AlOs (Pm3̄m), vacancy-mediated copper diffusion, Os-site substitutional–vacancy pair, vacancy also on the Os site / PBEsol on r²SCAN geometries (remark: not checked against measurements) / solute–vacancy binding energy (positive = attractive) 0.24 eV